DFT results

Within PBE0-D3(BJ)//ωB97X-D3(BJ), the gas-phase dissociative electron attachment e⁻ + Ta(NtBu)(NEt2) → Ta(NEt2) + NtBu⁻ (remark: not checked against measurements) is found to have a thermochemical threshold energy at 0 K of 5.65 eV.

An O atom (neighbours Ga at 1.85 Å (which has 4 O), Zn at 2.03 Å (3 O), In at 2.07 Å (5 O); 3.57 Å from the defect) at an O vacancy holding one H (charge +1; as H on metal; the missing O was bonded to 3 In and 1 Zn; nearest metals In at 1.8 Å, In at 2.5 Å, In at 2.8 Å, In at 2.9 Å and Zn at 3.0 Å) in InGaZnO4 in a low-density amorphous state at 5.53 g/cm³ was studied in HSE06 ΔSCF on r2SCAN geometries (remark: not checked against measurements; a learned potential made the glass; without the cell's charged background, about 0.2 eV higher per unit of positive charge), where its core-level O 1s binding-energy shift (relative to its element's mean in the defect-free film) equals -0.19 eV.

Within rev-vdW-DF2//r2SCAN+rVV10, the reaction OH* + BuSH → SBu* + H2O (BuSH = butanethiol) on TiN(111), with a full layer of O in the places of the next N, and H on one O in three (0.93 nm² cell) (remark: not checked against measurements; the gaseous product is hardly bound there) is found to have a reaction energy (from the separated reactants to the adsorbed products) of 0.25 eV.

A Zn atom (bonded to 4 O; 3.08 Å from the defect) at an O vacancy (charge 0; the missing O was bonded to 1 In and 3 Zn; nearest metals Zn at 1.5 Å, Zn at 1.6 Å, In at 2.0 Å, Zn at 3.1 Å and Ga at 3.6 Å) in amorphous In-Ga-Zn oxide (In:Ga:Zn = 2:1:2) was studied in r²SCAN (remark: not checked against measurements; a learned potential made the glass; with the core hole its sign may differ), where its initial-state Zn 1s binding-energy shift (relative to its element's mean in the defect-free film) equals 0.04 eV and its initial-state Zn 1s binding-energy shift (relative to the same atom without the defect) equals 0.07 eV.

One Cl2 molecule in a-Si4O5N2 (solute at rest in its lowest-energy site in one amorphous cell, centred 2.89 Å from the nearest atom of the solute-free host, minimum solute–host separation r(Cl–O) = 3.02 Å) was studied in r2SCAN+rVV10 (remark: a learned potential made the glass; for the intact gas, which may also react with the glass), where its Bader charge of the molecule equals 0.01 e, its bond length in the molecule equals 1.981 Å, its largest displacement of an atom of the glass equals 0.09 Å and its strain energy of the glass equals 0.03 eV.

Within HSE06-D3(BJ)//r2SCAN+rVV10, the etch step (*O)2SiF2 + H2O(g) → (*O)SiF2(OH) + *OH (H2O breaking the Si-O back bond) on α-quartz SiO2(0001) slab terminated with 9.7 fluorine atoms per nm² (simulation box with 1.44 nm² in-plane area) (remark: one edge is a state of the slab's back) is found to have a computed gap of the thin slab with its surface states (before the step) of 7.75 eV, a highest occupied level of the slab (before the step, relative to vacuum) of -10.33 eV, a lowest unoccupied level of the slab (before the step, relative to vacuum) of -2.58 eV, a computed gap of the thin slab with its surface states (at the transition state) of 7.71 eV and a computed gap of the thin slab with its surface states (with the products adsorbed) of 7.68 eV.

Within r²SCAN, an O atom (bonded to 3 Ga; 3.45 Å from the defect) at an O vacancy holding two H (charge +2; as one H on metal and a hydroxyl; the missing O was bonded to 3 Ga; nearest metals Ga at 1.8 Å, Ga at 1.9 Å, Ga at 2.2 Å, Ga at 2.8 Å and Ga at 2.9 Å) in amorphous Ga2O3 (remark: not checked against measurements; a learned potential made the glass; without the cell's charged background, about 0.2 eV higher per unit of positive charge; with the core hole its sign may differ) is found to have an initial-state O 1s binding-energy shift (relative to its element's mean in the defect-free film) of 0.28 eV and an initial-state O 1s binding-energy shift (relative to the same atom without the defect) of 0.20 eV.

Within r2SCAN on HSE06 geometries, the carbon–vacancy complex (C_Al–V_O) in α-Al2O3 [R-3c, #167] (charge 0, spin 1/2, about C1 symmetry, nucleus: Al with 5 O at 1.85 to 2.00 Å and 1 C at 2.23 Å, 2.23 Å from the atom with the most spin) (remark: this charge is never the stable one) is found to have a net spin on the atom (in its Voronoi cell) of 0.038 electrons.